Simulation summary

With r²SCAN+D3(BJ)-ATM, we obtain for a neutral Si-on-Mg antisite (8-fold site) in Sr2Mg5Si3 (space group P4mm) (30-atom cell, from the pure elements) (remark: doubtful: it includes the strain energy of another functional's geometry) an energy of formation of 0.58 eV.